DFT results

Formula; Space group; Case; lab value; Method; Remark; Calculated band gap [eV]
β-Sn; I41/amd; -0.5% uniaxial strain along [001]; unstrained Sn (I41/amd): band gap = 0 eV (a metal, no gap); SCAN; -; 0.00
PbSr4Se5; #87; -; -; TASK; -; 3.10
B3N2P; #119; -0.8% [110] uniaxial strain; -; GAM; -; 1.44
PdBaPO6; #149; -; -; DFT-HSE06; -; 0.00
SnAl2Mn3; #164; -; -; DFT-HSE06; doubtful: it relaxed to a cell whose proportions differ from the given one's by over 8%; 0.00
alpha-PbO2-type GeO2; #60; applied [010]–[100] shear of +1.5%; unstrained GeO2 (rutile, P42/mnm): band gap = 4.68 eV; TPSSh; -; 3.32
SnHf2S4TeSe; #8; -; -; HSE06+D3(BJ); -; 0.00
ordered Cs0.5K0.5CaP; #99; -; -; DFT-r2SCAN; -; 1.89
MgSiN2; #8; -; MgSiN2 (Pna21): band gap = 5.6 eV (X-ray emission and absorption); B3PW91; -; 4.20
NaBC; #194; -; -; DFT-HSE06; -; 1.83
BeKSb; #187; -; -; GW (G0W0@r2SCAN); -; 1.64
NaLi3ZrSe4; P-43m; -; -; DFT-PBEsol; -; 2.74
AlHgZnKS4; #5; -; -; PBEsol+D3(BJ); -; 1.38
ordered Hf0.5Zr0.5O2; #115; -; -; DFT (LDA); -; 4.21
AlIn2GaPSb3; Pm; -; -; DFT (LDA); -; 0.00
CdHf2; #139; lattice parameters set to Hf2Sb values; -; DFT-HSE06; -; 0.00
L12 GaFe3; #221; -2% (001) biaxial strain; -; DFT-HSE06; -; 0.00
Zn2In7; #162; -; -; HSE12s; -; 0.00
InLaSe3; #11; lattice parameters set to YInSe3 values; -; DFT-r2SCAN; -; 1.91
VP2; #12; +1.6% [001] uniaxial strain; -; PBEsol+DMFT; -; 0.00
Ba3AsCl3; #221; lattice parameters set to Sr3AsCl3 values; -; HSEsol; -; 0.96
Ga5Sb3Se3; #25; lattice parameters set to Al5Sb3Se3 values; -; DFT-HSE06; -; 0.77
CaYAg2Ge2; P-3m1; -; -; HSEsol; -; 0.00
CuPt2Y; #123; -; -; AM05; -; 0.00